DFT results

compound, symmetry, system, method, remark, result
sinoite (Si2N2O), -, "vacancy on the Si sublattice (V_Si), spin-polarized, total moment 1 μB at charge state +1 and 0 μB at charge state 0", HISS, such values missed their lab check, "Franck–Condon energy EFC in final charge state +1, from the ground-state geometry of initial charge state 0 1.13 eV; dimensionless Huang–Rhys coupling constant S for the defect relaxing in charge state +1 from its charge 0 geometry 20; effective vibrational energy ħΩ of the charge +1 state along the +1/0 configuration coordinate 48 meV; Franck–Condon energy EFC in final charge state 0, from the ground-state geometry of initial charge state +1 1.22 eV; dimensionless Huang–Rhys coupling constant S for the defect relaxing in charge state 0 from its charge +1 geometry 21; effective vibrational energy ħΩ of the charge 0 state along the +1/0 configuration coordinate 52 meV"
"one Pt atom on free-standing monolayer 1H-MoS2 with one S vacancy in the top face, under 6% biaxial tensile strain", -, "adsorbed state reached from the upper face, periodic substrate layer of 80 atoms", r²SCAN+rVV10, -, ε_HOMO relative to E_vac on the atom's side -5.69 eV; LUMO energy referenced to vacuum at the atom-bearing face -5.21 eV
am-Ga2O3, -, "O atom (neighbours Ga at 1.84 Å (which has 4 O), Ga at 1.86 Å (3 O), Ga at 2.13 Å (5 O); 3.26 Å from the defect) at an O vacancy (charge +1; the missing O was bonded to 2 Ga; nearest metals Ga at 1.8 Å, Ga at 1.9 Å, Ga at 2.6 Å, Ga at 3.6 Å and Ga at 3.6 Å)", LAK on r²SCAN geometries, a learned potential made the glass; the structure isn't a minimum in HSE06; this form is never the stable one in HSE06, l = 0 component of the spin population in the atom's PAW augmentation sphere 0.002 electrons; p-orbital spin population in the atom's PAW sphere 0.040 electrons
TiN (titanium nitride), -, "interstitial H diffusion, path: the lowest for long-range travel", RPBE, not checked against measurements, diffusion energy barrier 0.37 eV
Cu, "Fm-3m, No. 225", "substitutional-interstitial Zr-H pair (Zr on the Cu site), 108 atoms in the defect-free supercell", RPBE on rescaled r²SCAN geometries, "not checked against measurements; only an order of magnitude, with no vibrational entropy", "common logarithm of the equilibrium pair formation constant at 100 °C (pairs over the product of unbound solutes, each normalised per host atom, at infinite dilution) 2.2; common logarithm of the equilibrium pair formation constant at 400 °C (pairs over the product of unbound solutes, each normalised per host atom, at infinite dilution) 1.8"
amorphous InGaZnO4, -, "Zn atom (with a share of the trapped electrons; neighbours O at 1.94, 2.02 and 2.11 Å; nearest metal Ga at 2.58 Å; 1.56 Å from the defect) at an O vacancy holding one H (charge -1; as H on metal; the missing O was bonded to 1 In and 2 Ga; nearest metals Ga at 1.5 Å, Zn at 1.6 Å, Zn at 2.3 Å, Ga at 2.5 Å and Ga at 3.0 Å)", DFT-r2SCAN, "such values missed their lab check; a learned potential made the glass; metals trap two of the electrons, and in HSE06 such forms are almost never as stable as charge +1", electric quadrupole interaction constant C_Q(⁶⁷Zn) -15.3 MHz; asymmetry parameter η of the electric field gradient tensor 0.83
gas-phase reaction Sb(NHtBu)3 → Sb(NH2)(NHtBu)2 + Me2C=CH2, -, -, transition-state theory on PBE0-D3(BJ), not checked against measurements, log10 of the high-pressure-limit unimolecular rate constant k∞ in s⁻¹ at 200 °C -16.1; log10 of the high-pressure-limit unimolecular rate constant k∞ in s⁻¹ at 300 °C -11.0; log10 of the high-pressure-limit unimolecular rate constant k∞ in s⁻¹ at 400 °C -7.4
antipolar orthorhombic (Pbca) HfO2 with La on 3.12% of the cation sites and Nb on 3.12% of the cation sites, -, "stress-free, one quasi-random Hf30LaNbO64 cell", HSE06 on r²SCAN+rVV10 geometries, not checked against measurements, computed Eg (counting any defect levels) 4.63 eV
Au, "Fm-3m, No. 225", interstitial C (C_i), DFT-PBEsol, not checked against measurements, defect formation energy relative to the lowest-energy C site 0.00 eV
"a single Ru adatom at an A step (with a square microfacet), with Sn in every third site of its edge, of Ru(0001)", -, -, DFT-PBEsol, "the same calculation in r2SCAN+rVV10 missed its lab check on barriers; the adatom is metastable, as it's lower once it enters or rearranges the surface; functionals disagree on its spin; the added element's arrangement is assumed", "hop barrier on the terrace at the top of the step 0.808 eV; Ea for hopping along the step foot 1.607 eV; descent saddle-point energy for the hop mechanism, relative to the upper-edge adsorption site 1.100 eV; ES barrier for descent by hopping, E_saddle(step) − E_saddle(terrace) 0.572 eV; interlayer diffusion barrier by the exchange (push-out) mechanism, from the upper step edge 0.451 eV; saddle-point energy for step descent by exchange relative to the terrace-diffusion saddle point -0.077 eV"
m-ZrO2, -, "substitutional S impurity at the O site (S_O), O site surrounded by 3 Zr atoms averaging 2.09 Å away, m_tot(q = +6) = 0 μB, m_tot(q = +5) = 1 μB, q = +5 not in its ground-state configuration", DD-r²SCAN + one-dimensional multiphonon theory with HSE06 coupling, "it has rearranged away from the named sites; one charge is never the lowest (negative U); an unsure charge correction; from an extrapolated curve; near or past the s-wave limit, so it only shows fast capture; such values missed their lab check badly, and real capture can be far faster", "direct multiphonon-emission cross section for conduction-band electron capture at room temperature, q = +6 1.8e-14 cm²"
reaction Ti(CH3)2(Cp)* → Ti(CH3)2* + (Cp)* on Si-terminated C49-TiSi2(021) (axes a < c < b), -, -, harmonic transition-state theory on RPBE//rev-vdW-DF2, -, log10 of the forward rate constant in s⁻¹ at 200 °C -2.1; log10 of the forward rate constant in s⁻¹ at 300 °C 0.7; log10 of the forward rate constant in s⁻¹ at 400 °C 2.7
pristine RuAl(110), -, "surface Ru atom (bonded to 6 Al and 4 Ru, and to 2 Cl of the adsorbate; 0.2 Å above the adsorbate-free surface's top heavy atom) beside reacted MoCl5 (split into Cl4Mo (on Al and Ru) and Cl (on Al and Ru)), 1.00 nm⁻² coverage", r²SCAN ΔSCF on r²SCAN+rVV10 geometries, "its lab check passed, but had no case like this; other products may be lower", Ru 3d5/2 BE shift from the substrate signal 0.12 eV; initial-state part of BE(Ru 3d5/2) − BE(substrate Ru 3d5/2) 0.33 eV; screening component of the substrate-referenced ruthenium 3d5/2 binding-energy shift -0.21 eV
α-cristobalite SiO2(101) with 4.9 Si-CH3 per nm², -, "recoil ejection of H from the surface, outermost H atom with 1 H-C bond to the surface, recoil along the outward surface normal, 1.63 nm² cell, 0 K", r²SCAN molecular dynamics, not checked against measurements, energy threshold for recoil-induced ejection (E_thr) 5.06 eV; ratio of the threshold recoil energy Tth to the fixed-atom removal energy E_rem 1.05
the gas-phase reaction CH3CH2OH + Si(O)(OSiH3)3 → CH2CH2OH + Si(OH)(OSiH3)3, -, "second reactant: a molecular model of a non-bridging oxygen, which is an Si-O radical; surface modeled: silica", ωB97M-V//ωB97X-D3(BJ), not checked against measurements, ΔH_rxn at 298 K -82.5 kJ/mol; Gibbs free energy change for the reaction at 100 °C and 1 bar -84.3 kJ/mol; Gibbs free energy change for the reaction at 200 °C and 1 bar -85.5 kJ/mol; Gibbs free energy change for the reaction at 300 °C and 1 bar -87.0 kJ/mol; Gibbs free energy change for the reaction at 400 °C and 1 bar -88.8 kJ/mol
bond scission in SiHCl* yielding SiH* + Cl* on Si-terminated HfSi(210) (axes chosen so that b < c < a), -, -, optB88-vdW//rev-vdW-DF2, not checked against measurements, "energy change of the surface reaction, each species adsorbed on its own -0.21 eV"